PBEsol ΔSCF on r²SCAN+rVV10 geometries run on bare θ-TaN(0001), ending in Ta, surface Ta atom (bonded to H and 3 N; level with the adsorbate-free surface's top heavy atom) beside reacted EtOH (split into C2H5O (on Ta) and H (on Ta)), coverage 1.12 per nm² (remark: its lab check passed, but had no case like this; the surface is metastable, as it has a lower form; its calibration, in a metal, may not carry over; other products may be lower) finished: Ta 4f7/2 BE (vs. EF, one-point calibration to experiment) = 22.55 eV
r²SCAN ΔSCF on r²SCAN+rVV10 geometries run on bare Ta(110) surface, surface Ta atom (bonded to H and 10 Ta, and to C of the adsorbate; 0.1 Å above the adsorbate-free surface's top heavy atom; one of 2 alike) beside reacted C2H4 (split into C2H2 (on Ta) and 2 × H (on Ta)), coverage 0.81 per nm² (remark: other products may be lower) finished: Ta 4f7/2 BE (vs. EF, one-point calibration to experiment) = 22.19 eV, Ta 4f7/2 relative binding energy (substrate line set to zero) = 0.62 eV, ΔBE_initial(Ta 4f7/2) vs. substrate peak = 0.69 eV, relaxation contribution to the Ta 4f7/2 chemical shift with respect to the substrate peak = -0.07 eV